Formula  Symmetry  System  Functional  Remark  Result
dissociation of adsorbed SiBr$_2$I into adsorbed SiBr$_2$ and I on Si/Ti-terminated C54 TiSi$_2$(131) (a < b < c setting)  -  -  harmonic transition-state theory on RPBE//rev-vdW-DF2  a reactant or product has no intact minimum  log10 k$_f$(200 °C) in s⁻¹ 12.0; log10 k$_f$(300 °C) in s⁻¹ 12.1; log10 k$_f$(400 °C) in s⁻¹ 12.1
gaseous Sn(MeCp)2  -  name: bis(methylcyclopentadienyl)tin  ωB97X-D3(BJ)  -  ZPVE 6.065 eV
clean (10-10)-oriented GaN surface  -  O atom (bonded to H and C, and to Ga of the surface; donating an H bond to N) of intact adsorbed iPrOH, adsorbed at an areal density of 1.01/nm²  r2SCAN on r2SCAN+rVV10 geometries  at best metastable, as a reacted form is lower  ground-state partial charge on O from Bader analysis -1.22 e; Bader atomic charge q(O) in the core-hole final state, hole charge counted -0.74 e; increase in the adsorbate's Bader electron population with the core hole (an overestimate of the charge transfer) 0.27
the reaction SiH2Cl2* → SiHCl2* + H* on Ru/Si-terminated CsCl-type RuSi(110) precovered with 6.2 CO per nm²  -  0.97 nm² cell  harmonic transition-state theory on RPBE//rev-vdW-DF2  -  common logarithm of the rate constant of the back reaction in s⁻¹ per site, at 300 °C and unit coverages 4.5; log10(reaction probability per collision from the gas) at 300 °C, site blocking by the layer ignored -12.7
ordered Sc$_{0.125}$Al$_{0.875}$N  Cm  $\mathrm{Sr_{Sc}}$, ordered alloy, chemical potentials referenced to the elemental phases  r2SCAN with HSE06 band edges  not converged with the cell's size; not checked against measurements  defect formation energy E^f for a mid-gap Fermi level 5.30 eV; q minimizing the formation energy E$_f$(q) at E$_F$ = E$_g$/2 above the VBM -1 e
N(CH$_3$)$_3$* dissociating to CH$_3$N(CH$_2$)CH$_3$* + H* on Al/Cu-terminated θ-CuAl$_2$(101)  -  -  RPBE//rev-vdW-DF2  -  reaction barrier measured from the adsorbed reactant 1.73 eV; transition-state energy referenced to the vapor-phase reactant 1.50 eV
wurtzite aluminum nitride  P6$_3$mc  $\mathrm{Zr_{Al}}$-$\mathrm{O_{N}}$ associate, charge 0, spin 1, about Cs symmetry, nucleus: O with 3 Al at 1.82 to 1.97 Å and 1 Zr at 2.21 Å, part of the defect, 2.21 Å from the atom with the most spin  DD-PBE0 on HSE06 geometries  the ground state is unsure  isotropic hyperfine parameter a for ¹⁷O -17.3 MHz; ¹⁷O anisotropic HFCC A$_{aniso}$ (A∥ = A$_{iso}$ + 2A_aniso) -3.79 MHz; e²qQ/h for ¹⁷O 1.72 MHz; Voronoi spin population of the atom 0.123 electrons
solid Al(C13H25N2)(C4H9)2 (C13H25N2 has SMILES CC(=CC(C)=NC(C)(C)C)[N-]C(C)(C)C, C4H9 has SMILES [CH2-]C(C)C)  -  crystal of discrete molecules packed in P21/c, 4 f.u. in the primitive cell  PBE0-D4//rev-vdW-DF2  the same calculation in rev-vdW-DF2 missed its lab check on differences between like compounds  magnitude of the static lattice energy (vibrations neglected) 108.7 kJ mol⁻¹; sublimation enthalpy at 298 K, estimated as the static lattice energy magnitude minus 2RT 103.7 kJ mol⁻¹; ΔE$_{disp}$ (D4 part of the static sublimation energy) 128.9 kJ mol⁻¹
substrate-free 1L 2H-MoSe$_2$ with one Fe adatom  -  -  HSE  not checked against measurements  binding energy of the free neutral atom to the sheet (positive if bound) 0.61 eV
H-substituted anatase TiO$_2$ (I41/amd) ([H] = 9.1×10²⁰ cm⁻³, 1.56% of O sites)  -  periodic dopants in the neutral charge state, lattice vectors of the r2SCAN-relaxed undoped host, spin-orbit effects omitted  r²SCAN  not checked against measurements  dopant scattering strength for electrons 0.12 eV from the band edge at scattering vector 0.66 Å⁻¹, as rms matrix element times cell volume 10 eV Å³
β-Si$_3$N$_4$(0001) with NH$_2$ at 6.0 × 10¹⁴ cm⁻² and NH at 6.0 × 10¹⁴ cm⁻²  -  reaction B-N-H* + AlMe3 → B-N-AlMe2* + CH4 (next cycle's ligand exchange; following N-H* + BCl3 → N-BCl2* + HCl and then N-BCl2* + NH3 → N-BCl(NH2)* + HCl and then N-BCl(NH2)* + NH3 → N-B(NH2)2* + HCl; the grafted B is bonded to one NH of the surface), simulation box cross-sectional area: 1.50 nm2  RPBE//r2SCAN+rVV10  r2SCAN+rVV10 missed its lab check on barriers  reaction barrier with respect to the adsorbed initial state 1.24 eV; TS energy relative to isolated reactants 0.72 eV; reverse energy barrier from the product state before desorption 1.58 eV
polar orthorhombic (Pca21) ZrO2 with La on 6.25% of the cation sites and Ta on 6.25% of the cation sites  -  (001) film at 0% biaxial strain, one quasi-random Zr28La2Ta2O64 cell, uniform polarization reversal with the polar and spacer layers swapping roles  r2SCAN+rVV10  this method missed its lab check; real films switch at far lower fields  intrinsic coercive field for forward switching, from the steepest slope of the energy path 7.3 MV/cm; backward intrinsic coercive field (maximum-slope estimate from the switching path) 7.8 MV/cm